First-principles data

1. Ta4AuAlC2 [P-6m2]: r²SCAN bandgap calculated with spin–orbit coupling (SOC) 0.00 eV
2. In₂AlF₉ [P321]: r²SCAN ab-plane effective electron mass 0.52 m_e, electron effective mass along the c axis 0.55 m_e